Computed values

- amorphous HfO$_2$ with 6.7 OH/nm², reaction Si2H6 → SiH2(SiH3)* + H*, surface cell area 1.19 nm², p = 10 Pa: transition-state theory on ωB97M-V//r²SCAN+rVV10 (remark: r2SCAN+rVV10 missed its lab check on sticking probabilities; a lower path may exist; one patch of a glass that a learned potential made; other bonds change too; the product can fall back, so it assumes a further step that takes 1 s; the saddle may be that of another motion; with estimated vibrations) lg(r$_{net}$ / s⁻¹) per site, competing pathways excluded, T = 150 °C -11.7, lg(r$_{net}$ / s⁻¹) per site, competing pathways excluded, T = 250 °C -12.1, lg(r$_{net}$ / s⁻¹) per site, competing pathways excluded, T = 350 °C -12.3, lg(r$_{net}$ / s⁻¹) per site, competing pathways excluded, T = 450 °C -12.5